Calculated properties

wurtzite ZnO in P63mc, K on Zn's site, charge 0, spin 1/2, about Cs symmetry, nucleus: O with 4 Zn at 1.93 to 1.99 Å, 2.85 Å from the atom with the most spin, mean of 2 alike / HSE06 / ¹⁷O principal hyperfine coupling constant (smallest in magnitude) 3.22 MHz / ¹⁷O A-tensor eigenvalue of intermediate magnitude 3.29 MHz / ¹⁷O HFC principal value A_ii (greatest in magnitude) -19.6 MHz / core spin-polarisation contribution to A_iso(¹⁷O) 6.39 MHz
α-Al2O3 in R-3c, No. 167, La–vacancy complex (La_Al–V_O), charge -1, spin 1/2, about C1 symmetry, nucleus: O with 4 Al at 1.86 to 2.06 Å, 2.9 Å from the atom with the most spin / HSE06 / ¹⁷O principal hyperfine coupling constant (smallest in magnitude) -21.7 MHz / ¹⁷O A-tensor eigenvalue of intermediate magnitude -22.1 MHz / ¹⁷O HFC principal value A_ii (greatest in magnitude) -30.7 MHz / core spin-polarisation contribution to A_iso(¹⁷O) 1.61 MHz
monoclinic ZrO2, Hf–Y complex (Hf_Zr–Y_Zr), charge +1, spin 1, about C1 symmetry, nucleus: O with 3 Zr at 2.09 to 2.40 Å and 1 O at 2.26 Å, 2.68 Å from the atom with the most spin / HSE06 / ¹⁷O principal hyperfine coupling constant (smallest in magnitude) -6.41 MHz / ¹⁷O A-tensor eigenvalue of intermediate magnitude 9.33 MHz / ¹⁷O HFC principal value A_ii (greatest in magnitude) -104 MHz / core spin-polarisation contribution to A_iso(¹⁷O) 36.7 MHz
beta-Ga2O3, Ca–In complex (Ca_Ga–In_Ga), charge 0, spin 1/2, on the Ga site with 6 O at a mean 2.00 Å and the Ga site with 6 O at a mean 2.00 Å, about C1 symmetry, nucleus: O with 3 Ga at 1.84 to 1.97 Å, 2.79 Å from the atom with the most spin / HSE06 / ¹⁷O principal hyperfine coupling constant (smallest in magnitude) -2.16 MHz / ¹⁷O A-tensor eigenvalue of intermediate magnitude -2.43 MHz / ¹⁷O HFC principal value A_ii (greatest in magnitude) -34.6 MHz / core spin-polarisation contribution to A_iso(¹⁷O) 8.93 MHz
ferroelectric orthorhombic HfO2, Ti–Zr complex (Ti_Hf–Zr_Hf), charge +1, spin 1/2, about C1 symmetry, nucleus: O with 2 Hf at 2.14 to 2.26 Å, 1 Ti at 2.15 Å and 1 O at 2.30 Å, with the most spin / HSE06 (remark: a lower, rearranged state exists; the electron may be partly the host's own) / ¹⁷O principal hyperfine coupling constant (smallest in magnitude) 39.3 MHz / ¹⁷O A-tensor eigenvalue of intermediate magnitude 41.7 MHz / ¹⁷O HFC principal value A_ii (greatest in magnitude) -254 MHz / core spin-polarisation contribution to A_iso(¹⁷O) 85.1 MHz
Hf1 O4 Zr1 in Pc, No. 7, Sc–Si complex (Sc_Hf–Si_Hf), polar orthorhombic phase, Hf and Zr in alternate (001) planes, charge 0, spin 1/2, about C1 symmetry, nucleus: O with 1 Si at 1.88 Å, 1 Hf at 2.10 Å and 1 Zr at 2.24 Å, 2.21 Å from the atom with the most spin / HSE06 (remark: a lower, rearranged state exists) / ¹⁷O principal hyperfine coupling constant (smallest in magnitude) -12.4 MHz / ¹⁷O A-tensor eigenvalue of intermediate magnitude -13.1 MHz / ¹⁷O HFC principal value A_ii (greatest in magnitude) -137 MHz / core spin-polarisation contribution to A_iso(¹⁷O) 35.3 MHz
hafnon (HfSiO4), La–vacancy complex (La_Hf–V_O), charge -2, spin 1/2, about Cs symmetry, nucleus: O with 1 Si at 1.60 Å, 1 Hf at 2.06 Å and 1 La at 2.62 Å, 4.63 Å from the atom with the most spin / HSE06 / ¹⁷O principal hyperfine coupling constant (smallest in magnitude) -6.60 MHz / ¹⁷O A-tensor eigenvalue of intermediate magnitude -6.66 MHz / ¹⁷O HFC principal value A_ii (greatest in magnitude) -9.00 MHz / core spin-polarisation contribution to A_iso(¹⁷O) 0.40 MHz
anatase (TiO2), substitutional Ni impurity at the Ti site (Ni_Ti), charge +1, spin 1/2, about Cs symmetry, nucleus: O with 1 Ni at 1.84 Å and 2 Ti at 2.17 to 2.39 Å, with the most spin / HSE06 (remark: a lower, rearranged state exists) / ¹⁷O principal hyperfine coupling constant (smallest in magnitude) 66.4 MHz / ¹⁷O A-tensor eigenvalue of intermediate magnitude 83.0 MHz / ¹⁷O HFC principal value A_ii (greatest in magnitude) -325 MHz / core spin-polarisation contribution to A_iso(¹⁷O) 121 MHz